Computed values

Heusler TiCu2Al was studied in LDA (VWN), where its density of electronic states g(E) within roughly 0.4 eV on either side of the Fermi level equals 0.458 states/eV per atom. Within HSE06, Zr substituting for Ta (next to 5 Al, 7 Cu, 3 Ta and 1 W) in Ta3WCu4Al4 [Cm] (11.1% Zr) (remark: doubtful: the average over energy may be far from the value at the Fermi level itself, and can even change the other way) is found to have a density of electronic states g(E) within roughly 0.4 eV on either side of the Fermi level of 0.297 states/eV per atom. Within HSE06, Ca2Pt3NiGe4 [P-4m2] is found to have a density of electronic states g(E) within roughly 0.4 eV on either side of the Fermi level of 0.372 states/eV per atom. Substitutional N on the O site (N_O) (next to 1 Ru) in Ba3Ru2BiO9 [P-3m1] (1 in 18) was studied in WC, where its density of electronic states g(E) within roughly 0.4 eV on either side of the Fermi level equals 0.565 states/eV per atom. TiMo5Al2 [R-3m] was studied in SOGGA11, where its density of electronic states g(E) within roughly 0.4 eV on either side of the Fermi level equals 1.143 states/eV per atom. In5Ga2As2Sb5 [R3m] was studied in PBEsol (remark: doubtful: it relaxed to a cell whose proportions differ from the given one's by over 8%), where its density of electronic states g(E) within roughly 0.4 eV on either side of the Fermi level equals 0.067 states/eV per atom. Substitutional Ir on the Al site (Ir_Al) in Ti2AlC MAX phase (12.5% Ir) was studied in LDA, where its density of electronic states g(E) within roughly 0.4 eV on either side of the Fermi level equals 0.548 states/eV per atom. Within r2SCAN, substitutional W on the Ta site (W_Ta) in Ti3TaIn2C2 [P3m1] (1 in 4) is found to have a density of electronic states g(E) within roughly 0.4 eV on either side of the Fermi level of 0.336 states/eV per atom.